First-principles data

With harmonic transition-state theory on rev-vdW-DF2, we obtain for CCHCHCHCH(C)O(ads) → CCHCCHCH(C)O(ads) + H(ads) on the Ru(10-15) surface (remark: this method missed its lab check on barriers) a log10 of the forward rate constant in s⁻¹ at 200 °C of 1.8, a log10 of the forward rate constant in s⁻¹ at 300 °C of 3.8, a log10 of the forward rate constant in s⁻¹ at 400 °C of 5.3 and a lg(k_rev/s⁻¹) at 300 °C, site-normalised, unit coverages of 6.4.
With harmonic transition-state theory on RPBE//rev-vdW-DF2, we obtain for BHF(ads) → BH(ads) + F(ads) on the Ir(211) surface a log10 of the forward rate constant in s⁻¹ at 200 °C of 1.2, a log10 of the forward rate constant in s⁻¹ at 300 °C of 3.0, a log10 of the forward rate constant in s⁻¹ at 400 °C of 4.4 and a lg(k_rev/s⁻¹) at 300 °C, site-normalised, unit coverages of 3.2.
With harmonic transition-state theory on r²SCAN+rVV10//rev-vdW-DF2, we obtain for the reaction MoF2* + H* → MoF* + HF* on the Mo(111) surface (remark: the same calculation in rev-vdW-DF2 missed its lab check on barriers) a log10 of the forward reaction rate per site in s⁻¹ at unit coverages and 200 °C of -6.4, a log10 of the forward reaction rate per site in s⁻¹ at unit coverages and 300 °C of -2.9, a log10 of the forward reaction rate per site in s⁻¹ at unit coverages and 400 °C of -0.5 and a lg(k_rev/s⁻¹) at 300 °C, site-normalised, unit coverages of 12.6.
Calculations on the reaction SiF2N(CH3)2* → SiFN(CH3)2* + F* on Si-terminated hexagonal MoSi2(10-11) with harmonic transition-state theory on optB88-vdW//rev-vdW-DF2 (remark: the same calculation in rev-vdW-DF2 missed its lab check on barriers; the surface itself rearranges; the barrier may be too low, as DFT didn't follow the whole path) yield a log10 of the forward rate constant in s⁻¹ at 200 °C of 4.8, a log10 of the forward rate constant in s⁻¹ at 300 °C of 6.2, a log10 of the forward rate constant in s⁻¹ at 400 °C of 7.2 and a lg(k_rev/s⁻¹) at 300 °C, site-normalised, unit coverages of 7.3.
Calculations on the reaction CH3NH* → CH3* + NH* on Al/Ni-terminated NiAl(110) with harmonic transition-state theory on optB88-vdW//rev-vdW-DF2 (remark: the same calculation in rev-vdW-DF2 missed its lab check on barriers) yield a log10 of the forward rate constant in s⁻¹ at 200 °C of -3.5, a log10 of the forward rate constant in s⁻¹ at 300 °C of -0.6, a log10 of the forward rate constant in s⁻¹ at 400 °C of 1.5 and a lg(k_rev/s⁻¹) at 300 °C, site-normalised, unit coverages of -1.8.
Calculations on the elementary step CHCHCHC* → CHCHC* + CH* over (Ni,Si)-terminated NiSi(010) indexed with b < a < c with harmonic transition-state theory on rev-vdW-DF2 (remark: this method missed its lab check on barriers; the surface itself rearranges) yield a log10 of the forward rate constant in s⁻¹ at 200 °C of -5.1, a log10 of the forward rate constant in s⁻¹ at 300 °C of -1.9, a log10 of the forward rate constant in s⁻¹ at 400 °C of 0.4 and a lg(k_rev/s⁻¹) at 300 °C, site-normalised, unit coverages of -1.8.
With harmonic transition-state theory on r²SCAN+rVV10//rev-vdW-DF2, we obtain for NH2* dissociation into NH* and H* on the Si-terminated C49-TiSi2(021) surface (a < c < b) (remark: the same calculation in rev-vdW-DF2 missed its lab check on barriers) a log10 of the forward rate constant in s⁻¹ at 200 °C of 0.7, a log10 of the forward rate constant in s⁻¹ at 300 °C of 2.9, a log10 of the forward rate constant in s⁻¹ at 400 °C of 4.4 and a lg(k_rev/s⁻¹) at 300 °C, site-normalised, unit coverages of 3.3.
Calculations on the reaction Al(C2H5)(acac)* → Al(acac)* + C2H5* on Al-terminated θ-CuAl2(001) (acac: acetylacetonate) with harmonic transition-state theory on optB88-vdW//rev-vdW-DF2 (remark: the same calculation in rev-vdW-DF2 missed its lab check on barriers) yield a log10 of the forward rate constant in s⁻¹ at 200 °C of 0.6, a log10 of the forward rate constant in s⁻¹ at 300 °C of 2.8 and a log10 of the forward rate constant in s⁻¹ at 400 °C of 4.3.